formula & space group & functional & result \\
\hline
monoclinic ZnSbF₅ & #9 & r2SCAN & formation energy per atom -2.5 eV/atom \\
monoclinic Ce₈MnS₁₇ & #12 & r2SCAN & electronic DOS at the Fermi energy 0.48 per eV per atom \\
C12H16CaCl2N4O4 & C2/c & r2SCAN+rVV10 & E(VB) − E(VB−1) 0.00 eV \\
monoclinic WRh₄Ir₂ & #12 & r2SCAN & average net Bader charge per W atom 1.25 e; average net Bader charge per Rh atom -0.10 e; average net Bader charge per Ir atom -0.43 e \\
triclinic Ag₂InAsS₄ & #1 & r2SCAN & rate of change of the band gap with pressure -82.1 meV/GPa; calculated band gap volume deformation potential 3.02 eV; calculated logarithmic volume derivative of the minimum direct bandgap 2.53 eV; bulk modulus (K) 36.7 GPa \\
monoclinic MgGe₂VO₆ & #14 & r2SCAN+U & largest magnetic moment from the spin density integrated over an atomic sphere 2.20 μ_B; energy change from the most favourable altermagnetic order to the most favourable competing order -0.8 meV per magnetic atom \\
rhombohedral LaMgPtAu & #160 & r2SCAN & cell volume per atom 22 A^3/atom \\
NbSeBr3 & P2/c & HSE06 & calculated electronic band gap 1.7 eV \\
hexagonal Sc₄MgC₂Sb & #187 & r2SCAN & ρλ along the worst axis 304 ×10⁻¹⁶ Ω m² \\
Zn5TeSe4 & I-4m2 & r2SCAN shifted to the HSE06 gap & calculated excess of the optical onset over the energy gap 0.08 eV; photon energy hν at the 10 per micron onset of direct absorption 3.50 eV; absorption coefficient at 589 nm from direct transitions 0.65 per μm; ideal solar cell efficiency for a 0.5 μm thick absorber with direct absorption only 18.5 % \\
SrLa3Ni8 & R3m & r2SCAN & ε_2 at 3 eV excluding the intraband (Drude) term 19; ε_2 at 5 eV excluding the intraband (Drude) term 8.5 \\
La5Te5S & C2/m & r2SCAN+rVV10 & unscreened free-electron (Drude) plasma energy 3.09 eV; minimum principal-axis bare plasma energy ħω_p,min 2.60 eV; energy of the lowest-lying plasmon 1.33 eV; optical transparency window width ΔE above the plasmon 0.08 eV; solar absorptance α_s (opaque) 67 %; light transmittance τ_v of a 10 nm layer 68 % \\
monoclinic Y₃Au₄Al₂ & #12 & r2SCAN & Y-4d N(E_F) per eV per Y atom 0.69; Au-5d N(E_F) per eV per Au atom 0.069; Al-3p N(E_F) per eV per Al atom 0.45 \\
monoclinic Sr₆ZnNb₂O₁₂ & #12 & r2SCAN & electron effective mass for density of states calculations 2.7 m0; effective conduction band density of states (300 K) 1.1e+20 cm^-3; energy separation to the next conduction band 0.32 eV; hole effective mass 3.1 m0; m*_DOS,h 3.0 m0; VB effective density of states at 300 K 1.3e+20 cm^-3 \\
tetragonal Ru₂CrAl & #123 & r2SCAN & formation energy per atom -0.4 eV/atom \\
orthorhombic CaLaCu₄ & #71 & r2SCAN & reflectance at 450 nm 48 %; reflectance at 550 nm 49 %; reflectance at 633 nm 66 %; reflectance at 650 nm 67 % \\